Simulation summary

Crystal  Symmetry  System  Theory  Remark  Result
amorphous In-Ga-Zn oxide (In:Ga:Zn = 1:3:6)  -  In atom (neighbours O at 2.03, 2.13, 2.23 and 2.26 Å; nearest metal Zn at 2.82 Å; 2.15 Å from the defect) with the most spin in its sphere at an O vacancy (charge +1; the missing O was bonded to 1 In, 1 Ga and 1 Zn; nearest metals In at 2.1 Å, Ga at 2.2 Å, Zn at 2.4 Å, Zn at 3.2 Å and Ga at 3.2 Å)  HSE06 on r²SCAN geometries  a learned potential made the glass; it may ionize in a larger cell; this form is never the stable one in HSE06  net s spin on the atom (in its PAW sphere) 0.173 electrons; net p spin on the atom (in its PAW sphere) 0.086 electrons; net d spin on the atom (in its PAW sphere) 0.004 electrons
amorphous InGaZnO4  -  O atom (bonded to 2 In, 1 Ga and 1 Zn; 2.78 Å from the defect) at interstitial H (charge -1; as a hydroxyl; nearest metals Zn at 2.4 Å, Zn at 2.5 Å, Ga at 2.5 Å, Ga at 2.5 Å and In at 2.8 Å)  r2SCAN meta-GGA  such values missed their lab check; a learned potential made the glass; metals trap two of the electrons, and in HSE06 such forms are almost never as stable as charge +1; the sign means little, as η is near 1  quadrupole coupling C_Q of ¹⁷O 1.79 MHz; field-gradient asymmetry η 0.93
gaseous TeEtCl  -  -  PBE0-D3(BJ)  -  Te-C distance (centre to ligand) 2.140 Å; Te-Cl distance (centre to ligand) 2.340 Å; intrinsic atomic orbital charge on the central Te 0.43 e; Bader charge on the central Te 0.63 e
otherwise H-covered 4H-SiC(0001)  -  reaction C2H2(g) → C2H2* (addition to dangling bonds; one C atom bonds to the bare site) at a bare Si atom, a neighbouring Si bears H, 0.98 nm² cell  transition-state theory on rev-vdW-DF2//r²SCAN+rVV10  r2SCAN+rVV10 missed its lab check on barriers  log10 of the rate of crossing the barrier in s⁻¹ (from the gas at 1 Torr, per free site, 1100 °C) 4.4; log10 of the rate of crossing the barrier in s⁻¹ (from the gas at 1 Torr, per free site, 1350 °C) 4.4; log10 of the rate of crossing the barrier in s⁻¹ (from the gas at 1 Torr, per free site, 1600 °C) 4.5
perovskite LaScO3  -  (001) film at +2% biaxial strain, space group P21/m, pseudocubic axes a ≤ b  GGA-PBEsol  the same calculation in r2SCAN+rVV10 missed its lab check; r2SCAN+rVV10 missed a lab check of how strain shifts anatase's soft mode  soft-mode frequency along a 147 cm-1; soft-mode frequency along b 122 cm-1; soft-mode frequency along c 147 cm-1; soft-mode share of the ionic permittivity along a 0.40; soft-mode share of the ionic permittivity along b 0.57; soft-mode share of the ionic permittivity along c 0.19
interstitial H atom in the vicinity of the a-HfO$_2$/a-InGaZn$_4$O$_7$ interface  -  distance to interface 1 = 4.7 Å, in a-HfO$_2$, CN(O) = 1 at q = +1, CN(Hf) = 3 at q = -1  TASK  one site in one model; shallow levels aren't counted  stable charge across the gap of amorphous InGaZn4O7 1 e
substitutional C on the Si site with added H near the SiO$_2$/Si(001) interface  -  d$_{int}$ = 3.8 Å (in Si, from interface #1)  HSE06 hybrid DFT  one site in one model; one charge is only metastable; this method missed its lab check  transition level above valence band of Si (+1/0) -0.06 eV
disilicon dinitride oxide (Si$_2$N$_2$O)  Cmc2$_1$, orthorhombic  substitutional Sb on the Si site, charge 0, spin 1/2, about C1 symmetry, nucleus: N with 2 Si at 1.71 to 1.72 Å and 1 Sb at 2.02 Å, 2.02 Å from the atom with the most spin  HSE06 hybrid DFT  -  net p spin on the atom (in its PAW sphere) 0.010 electrons
Ni at the Σ5 (310)[001] symmetric tilt grain boundary in bcc Mo  -  substituting for Mo, 3.19 solute atoms per nm²  LAK + Landauer transport  the same calculation in r2SCAN missed its lab check on pure metals' clean boundaries; the solute changed the boundary's structure  specific resistance added to the clean boundary's 0.182 fΩ m²; specific resistance 0.885 fΩ m²; mean electron reflection probability 51.2 %; Landauer conductance per area 0.5782 ×10¹⁵ S/m²
Si$_{22}$C$_{22}$O$_{33}$H$_{66}$ model of organosilicate glass (SiCOH) with a methyl-to-silicon ratio of 1  -  reaction Si-CH3 + NH3 → Si-NH2 + CH4 of one molecule with one Si-CH3 bond, one bond chosen as representative, 1.85 Å long, coordination 3 O + 1 C at the attacked Si and 3 H + 1 Si at the leaving C, angles to the bond at that C 110°, 111°, 112°  r²SCAN+rVV10  this method missed its lab check on reaction energies; the glass is a bond-switching model  reaction energy (from the free gas and the empty glass, with the by-product removed to the gas, negative if favourable) -0.70 eV
N$_2$O* on Cu(111)  -  -  rev-vdW-DF2  this method missed its lab check on binding energies  harmonic free energy of adsorption at 10 Pa (200 °C) 0.82 eV; harmonic free energy of adsorption at 10 Pa (300 °C) 1.01 eV; harmonic free energy of adsorption at 10 Pa (400 °C) 1.20 eV
the gas-phase ion-pair formation e⁻ + CH2NHMe → CH3NHCH⁺ + H⁻ + e⁻  -  parent molecule: methylaminomethyl radical  PBE0-D3(BJ)//ωB97X-D3(BJ)  not checked against measurements  thermochemical threshold energy at 0 K 10.23 eV
coherently strained Ir on Ag(110)  -  -  RPBE  the same calculation in r2SCAN+rVV10 missed its lab check on wetting; a layer relaxed to another structure in this method  energy per atom to add monolayer 2 from the unstrained bulk metal -0.33 eV
(113) twin in C54 TiSi$_2$  -  a < b < c  r2SCAN meta-GGA  not checked against measurements  work of separation 2.84 J/m²
nickel monoaluminide (NiAl)  Pm$\bar{3}$m, cubic  F at an interstitial site, energetically preferred site, F with 2 Al and 2 Ni neighbors  r2SCAN meta-GGA  -  Bader charge of F -0.99 e; Bader volume of F 8.8 Å³
amorphous multicomponent oxide with In, Ga and Zn cations in a mole ratio of 1:3:2  -  O atom (bonded to 1 In, 1 Ga and 1 Zn; 1.63 Å from the defect) at interstitial H (charge -1; as a hydroxyl; nearest metals Ga at 2.4 Å, Ga at 2.5 Å, Zn at 2.6 Å, Zn at 2.7 Å and In at 2.8 Å)  r2SCAN meta-GGA  such values missed their lab check; a learned potential made the glass; metals trap two of the electrons, and in HSE06 such forms are almost never as stable as charge +1  quadrupole coupling C_Q of ¹⁷O -4.62 MHz; field-gradient asymmetry η 0.77
Ir(111), with a quarter layer of O in fcc hollows (2×2), after adsorbing 3.9 Cl per nm²  -  periodic surface cell, 1.02 nm² in area  rev-vdW-DF2//r²SCAN+rVV10  r2SCAN+rVV10 missed its lab check on level shifts  work function 6.59 eV; change in work function from the unmodified surface 0.74 eV
gas-phase reaction Nb(iBu)Cl4 → NbCl4 + iBu  -  -  ωB97M-V//PBE0-D3(BJ)  not checked against measurements  bond dissociation enthalpy at 298 K 149.9 kJ/mol; Gibbs energy of reaction at 298 K and 1 bar 89 kJ/mol; Gibbs energy of reaction at 500 K and 1 bar 46 kJ/mol; Gibbs energy of reaction at 700 K and 1 bar 5 kJ/mol
rutile TiO$_2$  -  (101) film at +0.5% biaxial strain, space group P1, the ideal rutile cell's axes  GGA-PBEsol  not checked against measurements; its symmetry isn't settled; undoped rutile TiO2 comes out much too soft  mean polar displacement of Ti along a 0.000 Å; mean polar displacement of Ti along b 0.000 Å; mean polar displacement of Ti along c 0.000 Å; ionic polarization from formal charges 0.0 μC/cm²
gas-phase reaction W(NtBu)2(NH2)2 → W(NtBu)2(NH2) + NH2  -  -  PBE0-D3(BJ)  -  W-N distance to the leaving ligand in the reactant 1.960 Å; total Wiberg-Mayer bond order to the leaving ligand 0.94; relaxed force constant of the bond that breaks 375 N/m; Bader charge on the leaving ligand in the reactant -0.51 e; electronic dissociation energy to unrelaxed fragments 427 kJ/mol
hydroxyl-covered monoclinic HfO$_2$($\bar{1}$11) with OH densities of 2.3 nm⁻² (terminal) and 2.3 nm⁻² (bridging)  -  surface Hf atom (bonded to 6 O, and to Cl of the adsorbate; 1.9 Å below the adsorbate-free surface's top heavy atom; one of 2 alike) beside intact adsorbed TiCl4, adsorbed at a surface density of 0.76 × 10¹⁴ per cm²  HSE06 ΔSCF on r²SCAN+rVV10 geometries  its lab check passed, but had no case like this; its calibration, in a metal, may not carry over; a bond of the surface opens; less sure for a transition metal in a compound  core-level Hf 4f7/2 binding energy (from the vacuum level of the adsorbate-free surface, calibrated to one measured line) 21.33 eV
free-standing (10-11) film of 4 cation layers cut from hexagonal (P-3m1) La2O3  -  hkl relative to a 3.9 Å × 3.9 Å × 6.1 Å cell, unpassivated  one-shot HSE06 on r²SCAN+rVV10 orbitals and geometries  not checked against measurements; the k-mesh can miss a band edge  electron affinity (from the bulk band edge, mean of both faces) -2.57 eV
SiO$_2$ with an amorphous structure  -  reaction Si-O + HF → Si-F + H-O of one molecule with one Si-O bond, attack on Si bonded to 4 O, cleaving one typical 1.63 Å bond to O that bridges 2 Si at 128°  rev-vdW-DF2 on r²SCAN+rVV10 geometries  the same calculation in r2SCAN+rVV10 missed its lab check on reaction energies; a learned potential made the glass  reaction energy (from the free gas and the empty glass, negative if favourable) 0.32 eV
amorphous SiO$_2$ (OH/Si = 1/6, modeled as Si$_{36}$O$_{75}$H$_6$)  -  reaction Si-O + HF → Si-F + H-O of one molecule with one Si-O bond, attack on Si bonded to 4 O, cleaving one typical 1.61 Å bond to O that bridges 2 Si at 156°  transition-state theory on r²SCAN+rVV10  not checked against measurements; the glass is a bond-switching model; rough, as the saddle's unstable mode wasn't resolved; the attacked bond doesn't fully break; no tunnelling or back reaction  log10 of the prefactor in s⁻¹ (including the zero-point term, 25 °C) 12.8; log10 of the rate constant in s⁻¹ (once the molecule is beside the bond, 400 °C) 3.1; log10 of the rate per bond in s⁻¹ (in equilibrium with the gas at 1 bar, 400 °C) -2.5; log10 of the prefactor in s⁻¹ (including the zero-point term, 400 °C) 12.5; log10 of the rate constant in s⁻¹ (once the molecule is beside the bond, 900 °C) 7.0; log10 of the rate per bond in s⁻¹ (in equilibrium with the gas at 1 bar, 900 °C) 0.8